ZrOS(100) (P213)/YN(100) (Fm-3m) stack / r2SCAN+rVV10 with HSE06 band edges / VBO (film − the substrate): -0.261 eV / CBO (film − the substrate): 2.16 eV
amorphous SiO2/HfO2 with an oxide layer of 75% Ca and 25% Ta / r2SCAN meta-GGA (remark: a learned potential made the glass) / shift in threshold voltage: -0.648 V / added thickness: 2.31 Å / per-cation energy referenced to the corresponding crystalline oxide: -0.560 eV
P63/mmc Mg(0001) on P-4m2 Ga2AsP(112) [zincblende (110)] / r2SCAN+rVV10 (remark: this method failed a lab check: work of separation) / work of separation W_sep: 1.12 J m⁻²
In0.4375Al0.0625Ga0.5As–GaAs heterointerface, strained to GaAs (001) / HSE06 + SOC / CBO (second layer − the first layer): 0.252 eV / VBO (first layer − the second layer): 0.130 eV / theoretical E_g(first layer): 0.922 eV / theoretical E_g(second layer): 1.30 eV
HfO2(010) (Pbca)/HfZrO4(001) (P21) [ferroelectric hafnia (100)] stack / r2SCAN+rVV10 with HSE06 band edges / VBO (film − the substrate): -0.240 eV / CBO (film − the substrate): 0.0498 eV
GaSb(100) (F-43m)/SnO(001) (P4/nmm) stack / r2SCAN+rVV10 with HSE06 band edges / VBO (film − the substrate): 0.528 eV / CBO (film − the substrate): 0.900 eV
Pnnm Pd2B(010) on Fm-3m TaN(100) / r2SCAN+rVV10 / work of separation W_sep: 1.87 J m⁻² / shortest interfacial contact distance: 2.24 Å / work function of the film minus that of the substrate: 1.41 eV
Si(100) (Fd-3m) with a NdSe2(100) (P21/c) overlayer / r2SCAN+rVV10 / shortest interfacial contact distance: 2.35 Å / interfacial dipole shift: 0.471 eV